| Compound | Symmetry | Theory | Result |
|---|---|---|---|
| Cs<sub>3</sub>Ag<sub>2</sub>CaBr<sub>9</sub> | P-3m1 | r2SCAN+rVV10 | electrons per atom (filled shells, Cs 5p) 6.0; band centre from the Fermi level (filled shells, Cs 5p) -7.09 eV; electrons per atom (filled shells, Ag 4d) 9.6; band centre from the Fermi level (filled shells, Ag 4d) -3.68 eV; electrons per atom (filled shells, Br 4p) 5.6; band centre from the Fermi level (filled shells, Br 4p) -1.84 eV |
| Mo<sub>4</sub>ZnGaC<sub>2</sub> | P-6m2 | DFT-r2SCAN | energy of formation -0.07 eV/atom |